{"formula": "BaAs", "sg": "P-62m", "xc": "r2SCAN meta-GGA", "formation energy [eV per atom]": -1.3}
{"formula": "ordered Cd0.2Hg0.8Se0.4Te0.6", "sg": "R3m", "xc": "DFT (PBEsol)", "formation energy [eV per atom]": -0.2}